## Mo(110)-(2×1) with 0.5 ML of O in threefold hollow sites, surface Mo atom (bonded to 2 O and 10 Mo, and to Cl of the adsorbate; 1.1 Å below the adsorbate-free surface's top heavy atom) beside intact adsorbed AlMe2Cl, 0.89 nm⁻² coverage
r2SCAN ΔSCF on r2SCAN+rVV10 geometries results
remark: its lab check passed, but had no case like this; at best metastable, as a reacted form is lower
Mo 3d5/2 BE (vs. E_F, one-point calibration to experiment): 228.33 eV
XPS chemical shift of Mo 3d5/2 from the substrate component: 0.43 eV
initial-state part of BE(Mo 3d5/2) − BE(substrate Mo 3d5/2): 0.53 eV
final-state component of the Mo 3d5/2 CLS (referenced to the substrate line): -0.10 eV